First-principles data

* In-doped ZnO (P63mc, 2.78% of Zn sites substituted, 1.2×10²¹ cm⁻³), periodically repeated neutral dopants, lattice constants fixed at the undoped r2SCAN values, no SOC: TASK on r2SCAN geometries (remark: the same calculation in HSE06 missed its lab check) optical effective mass for E ∥ c (pure host, rigid bands, equal electron count) 0.447 mₑ, optical effective mass for E ⊥ c (pure host, rigid bands, equal electron count) 0.467 mₑ
* hexagonal 2H-MoS<sub>2</sub> (P63/mmc) with Mo sites 4.17% occupied by V (7.7×10²⁰ dopants/cm³), layered crystal in bulk form, neutral dopant superlattice, r2SCAN+rVV10 cell parameters of the undoped host, SOC excluded: HSE06 on r2SCAN+rVV10 geometries (remark: this method missed its lab check) optical (conductivity) effective mass of holes in the c direction (undoped host, RBA, same carrier density) 0.991 mₑ, optical effective mass in the plane normal to c of the pure host with the Fermi level rigidly shifted to give the same hole density 0.732 mₑ
* 2H-WSe<sub>2</sub> (P63/mmc) with a substitutional As_Se density of 3.2×10²⁰ cm⁻³ (1% of the Se sublattice), layered crystal in bulk form, neutral dopant superlattice, r2SCAN+rVV10 cell parameters of the undoped host, SOC excluded: r2SCAN on r2SCAN+rVV10 geometries (remark: the same calculation in HSE06 missed its lab check) optical (conductivity) effective mass of holes in the c direction (undoped host, RBA, same carrier density) 0.962 mₑ, optical effective mass in the plane normal to c of the pure host with the Fermi level rigidly shifted to give the same hole density 0.810 mₑ
* P-4m2 Si<sub>3</sub>Ge doped with 1.5×10²¹ cm⁻³ B (4.17% of the Si sites), ordered alloy, periodic array of neutral dopants, site beside 4 Si, at the undoped r2SCAN lattice, site symmetry -42m, no spin-orbit coupling: LAK on r2SCAN geometries (remark: the same calculation in HSE06 missed its lab check; another form is close in energy, and other methods may prefer it) optical (conductivity) effective mass of holes in the c direction (undoped host, RBA, same carrier density) 0.390 mₑ, optical effective mass in the plane normal to c of the pure host with the Fermi level rigidly shifted to give the same hole density 0.388 mₑ